Simulation summary

ML SnTe (structure type: SnS), at +4% strain along the armchair axis with the other axis held, uniform polarization reversal at fixed lattice, at the transition state by r2SCAN+rVV10 (remark: not checked against measurements) -> d_min(Sn–Te) for Sn with CN = 5 2.88 Å, distance from 5-coordinate Sn to its farthest Te neighbor 3.45 Å